[HSE06] Ca3ZnO4 in Pm-3m: calculated electronic band gap = 2.7 eV
[PBEsol] hexagonal GaN, +1.5% biaxial strain in the (0001) plane, other dimensions held: calculated electronic band gap = 1.5 eV; vs experiment: unstrained GaN (2H, P63mc): band gap 3.39 eV (direct)
[r²SCAN] lanthanum bismuth aluminum oxide (LaBiAl2O6) in R32, +1% biaxial strain in the (0001) plane: V/N = 11 Å³ per atom
[LDA] ordered MgSn0.5Si0.5N2 in I-4, -1.6% uniaxial strain along [001]: V/N = 12 Å³ per atom
[SCAN] In4ISe2S in Cm, at 4 GPa: calculated electronic band gap = 0.0 eV
[optB88-vdW] h-BN (remark: doubtful): orientationally averaged effective hole mass (harmonic average) = 0.972 mₑ
[PBE+D3(BJ)] indium telluride (InTe) in C2/m, -4.5% biaxial strain in the (001) plane (remark: without LO-TO splitting): ω_max(Γ) = 201 cm⁻¹
[LDA] lead strontium iridium oxide (PbSrIr2O6) in P-6m2: D(E) averaged from about 0.2 eV below to about 0.2 eV above EF = 0.459 states/eV per atom
[LDA] Mg10GeBi in C2, +0.8% biaxial strain in the (001) plane: calculated electronic band gap = 0.0 eV
[r²SCAN] lead tin ruthenium oxide (Pb2SnRuO6) in P4/mmm, at 9 GPa: D(E) averaged from about 0.2 eV below to about 0.2 eV above EF = 0.184 states/eV per atom, spin polarisation in the vicinity of the Fermi level = -82.73 %
[PBEsol] Sn3Se5S, 2D sheet, +2% biaxial strain in its plane (remark: doubtful): electron affinity χ = 5.3 eV
[RPBE] ordered SrTe0.75Se0.25 in Pm-3m (remark: doubtful: it includes the strain energy of another functional's geometry): heat of formation = -1.8 eV atom⁻¹